According to SevenNet-0+D3(BJ) (machine-learned potential), Cs2LiAlH6 (space group Fm-3m) has an E_f of -0.32 eV per atom.
At the rSCAN level, V2Mo2Si7Ge (space group Cm) (remark: doubtful: it includes the strain energy of another functional's geometry) shows an E_f of -0.37 eV per atom.
At the r2SCAN meta-GGA level, KPtF6 (space group R-3) shows an E_f of -1.90 eV per atom.
According to HSE06 hybrid DFT, Sr4RuGaO8 (space group Cmmm) (remark: not the ground state) has an E_f of -2.34 eV per atom.
According to r2SCAN+rVV10, RuRhNi2 (space group I-4m2) has an E_f of 0.07 eV per atom.
At the HSE06 hybrid DFT level, Cu2MnSiS4 (space group I-42m) shows an E_f of -0.77 eV per atom.
At the r2SCAN meta-GGA level, BaNiCu2 (space group R3m) shows an E_f of -0.01 eV per atom.
At the PET-MAD-S 1.6 (machine-learned potential) level, SrMgAg (space group Pnma) shows an E_f of -0.25 eV per atom.
According to DFT-LDA, V2Al3 (space group C2/m) (remark: doubtful: it includes the strain energy of another functional's geometry) has an E_f of -0.23 eV per atom.
At the DFT-LDA level, Pt2PdCu3 (space group P4/mmm) (remark: doubtful: it includes the strain energy of another functional's geometry) shows an E_f of -0.06 eV per atom.
According to r2SCAN meta-GGA, Sn2GeTe2Se2 (space group C2/m) has an E_f of -0.19 eV per atom.
According to DFT (PBEsol), Ag2TiTe3 (space group Cmc2_1) has an E_f of -0.20 eV per atom.
According to r2SCAN meta-GGA, Ga2Al6N4SbAs3 (space group Cm) (remark: doubtful: it includes the strain energy of another functional's geometry) has an E_f of -0.51 eV per atom.
According to MACE-MPA-0 (machine-learned potential), BaCu2P4 (space group Fddd) has an E_f of -0.29 eV per atom.
At the optB88-vdW level, Zr4SnSe10 (space group C2/m) (remark: doubtful: it includes the strain energy of another functional's geometry) shows an E_f of -1.22 eV per atom.
According to MACE-MPA-0 (machine-learned potential), SnPbGe6Se6Te2 (space group Pm) has an E_f of -0.25 eV per atom.
At the r2SCAN+SOC level, NbRhPt3 (space group Cmcm) (remark: doubtful: it includes the strain energy of another functional's geometry) shows an E_f of -0.57 eV per atom.
At the DFT (PBEsol) level, AgTeCl2F4 (space group I4/mmm) shows an E_f of -1.37 eV per atom.
At the DFT (PBEsol) level, CsAg2Br2Cl (space group Ama2) shows an E_f of -0.94 eV per atom.
According to rVV10, a 2D sheet of SnSSe (space group C2/m) (number of layers: 1) has an E_f of -0.30 eV per atom.
At the HSE06 hybrid DFT level, Fe4Pd2Pt3 (space group Fmm2) (remark: doubtful: it includes the strain energy of another functional's geometry) shows an E_f of -0.39 eV per atom.
According to MS-PBEl, PtSn2 (space group P21/c) (remark: doubtful: it includes the strain energy of another functional's geometry) has an E_f of -0.47 eV per atom.
According to DFT-LDA, Ti2NbTe6 (space group C2/m) (remark: doubtful: it includes the strain energy of another functional's geometry) has an E_f of -0.59 eV per atom.
At the rVV10 level, VSn2S6 (space group R-3) shows an E_f of -0.59 eV per atom.
According to rSCAN, Cd4AsSe2I (space group I-4) (remark: doubtful: it includes the strain energy of another functional's geometry) has an E_f of -0.58 eV per atom.
At the MACE-MPA-0 (machine-learned potential) level, Mg2SnZnO4 (space group Pm) shows an E_f of -1.99 eV per atom.
At the rev-vdW-DF2 level, a 2D sheet of ZrSnS4 (space group Pmn2_1) (number of layers: 1) shows an E_f of -0.97 eV per atom.
According to MACE-MPA-0 (machine-learned potential), Ti3Ag3Au (space group Cmcm) has an E_f of -0.10 eV per atom.
According to DFT (PBEsol), Nb2Ir6AlSi3 (space group I4mm) has an E_f of -0.67 eV per atom.
At the TM level, NbS2 (space group R3m) (remark: doubtful: it includes the strain energy of another functional's geometry) shows an E_f of -1.15 eV per atom. When NbS2 (phase not stated) is measured, the formation enthalpy is -356 kJ/mol, or -1.23 eV/atom (298.15 K).
At the LAK level, SnTaO3 (space group C2) (remark: doubtful: it includes the strain energy of another functional's geometry) shows an E_f of -2.46 eV per atom.
At the PET-OMAD-S (machine-learned potential) level, WMo3P6SbAs (space group Cm) shows an E_f of -0.44 eV per atom.